Simulation summary

With PBEsol+D3(BJ), we obtain for the (10-10) surface of strontium telluride (P6_3/mmc) (d_slab = 4.0 Å) an IP of 4.6 eV.

Calculations on the (110) surface of AgLa3O6 (P2/m) (d_slab = 9.5 Å) with r2SCAN+D3(BJ)-ATM yield an IP of 5.6 eV.

Calculations on the (010) surface of AgLaSrSTe2 (Cmcm) (d_slab = 21.6 Å) with DFT-PBEsol yield an IP of 3.7 eV.

Calculations on the (010) surface of Cd4ZnTe5 (Cm) (6.8 Å film) with DFT-PBEsol yield an IP of 5.2 eV.

Calculations on the (010) surface of Zn2SnRb2Te4 (C2/m) (d_slab = 4.4 Å) with DFT (r2SCAN) yield an IP of 4.5 eV.

Calculations on the (100) surface of ZnHgMg2Se4 (I-42m) (d_slab = 8.9 Å) with DFT-PBEsol yield an IP of 5.6 eV.

Calculations on the (100) surface of Cd2STe (Pmn2_1) (d_slab = 6.5 Å) with r2SCAN+D3(BJ) yield an IP of 5.8 eV.

With HISS, we obtain for the (110) surface of Na2KSb (Fm-3m) (d_slab = 5.4 Å) an IP of 2.8 eV.

Calculations on the (110) surface of ZnO2 (Pa-3) (6.9 Å film) with hybrid DFT (HSE06) yield an IP of 6.6 eV.

Calculations on the (010) surface of PtBa6S5 (C2/m) (d_slab = 13.4 Å) with rev-vdW-DF2 yield an IP of 4.0 eV.

Calculations on the (010) surface of barium orthosilicate (P2_1/m) (d_slab = 8.5 Å) with HLE16 yield an IP of 6.5 eV.

With DFT (r2SCAN), we obtain for the (100) surface of Cd2OSe (Cmc2_1) (d_slab = 5.6 Å) an IP of 5.5 eV.

With HISS, we obtain for a 2D slab of CdV2Br6 an IP of 7.4 eV.

With vdW-DF3-opt2, we obtain for the (100) surface of AlGa4N3P2 (C2) (d_slab = 3.8 Å) an IP of 4.9 eV.

Calculations on the (11-20) surface of layered hexagonal MoMgN2 (d_slab = 5.8 Å) with DFT (r2SCAN) yield an IP of 3.3 eV.

Calculations on a 2D slab of silicon phosphide (R3m) (2-layer) with DFT (r2SCAN) yield an IP of 5.7 eV.

Calculations on the (010) surface of Ba2Se3 (Cmc2_1) (d_slab = 13.2 Å) with hybrid DFT (HSE06) yield an IP of 4.7 eV.

With DFT (r2SCAN), we obtain for the (11-20) surface of LiMgH3 (R-3) (5.0 Å film) an IP of 5.2 eV.

Calculations on the (010) surface of Ba5SnS6 (C2/m) (6.6 Å film) with SCAN+rVV10 yield an IP of 3.0 eV.

With HISS, we obtain for the (11-20) surface of Zn3HgS3Se (R3m) (d_slab = 7.8 Å) an IP of 6.8 eV.

With HSE03, we obtain for the (010) surface of Sn2PbCs2Te4 (C2/m) (d_slab = 8.8 Å) an IP of 4.7 eV.

With LAK, we obtain for the (110) surface of radium telluride (Fm-3m) (d_slab = 12.6 Å) an IP of 4.0 eV.

Calculations on the (100) surface of strontium selenite (Pnma) (d_slab = 18.7 Å) with DFT (r2SCAN) yield an IP of 5.8 eV.

Calculations on the (10-10) surface of PdBaO3 (P6_3mc) (d_slab = 19.6 Å) with r2SCAN+D3(BJ) yield an IP of 4.0 eV.